1. Ta8Cd [I4/mmm]: DFT (PBEsol) C33 266.2 GPa, C44 90.38 GPa, VRH Poisson's ratio 0.418
2. ScCuSSe [P3m1]: r2SCAN meta-GGA (remark: without LO-TO splitting) highest-frequency Γ mode without LO–TO splitting 354 1/cm
3. ZnSiF6 [R-3]: DFT (PBEsol) (remark: without LO-TO splitting) highest-frequency Γ mode without LO–TO splitting 687 1/cm
4. SrLaPd2As2 [P-3m1]: PET-OMat-S (machine-learned potential) minimum optical phonon frequency ω_min at the Γ point (imaginary modes negative) 64.75 1/cm
5. Ca2Sb2O7 [C2/m]: DFT (PBEsol) minimum optical phonon frequency ω_min at the Γ point (imaginary modes negative) 81.39 1/cm
6. RuRhCdSn [F-43m]: SOGGA11 average DOS within approximately ±0.2 eV of the Fermi level 0.375 states/eV per atom, ⟨v_F⟩ 6.301 10⁵ m/s, Voigt–Reuss–Hill shear modulus 65.34 GPa, VRH Young's modulus 171.4 GPa, C11 224.7 GPa, C12 115.0 GPa
7. Cs2RbTlCl4 [I4/mmm], -2% [001] uniaxial strain: PET-OMAD-S (machine-learned potential) mean atomic volume 37 Å³/atom
8. Ti2ZnN [P63/mmc], +1.2% uniaxial strain along [1-100]: r2SCAN meta-GGA cell length c 13.28 Å, mass per unit volume 5.550 g/cm^3, average nearest-neighbor distance 2.251 Å, minimum first-shell coordination distance d_min of N 2.066 Å, longest N bond length in the first coordination shell 2.081 Å, average transverse strain -0.246 %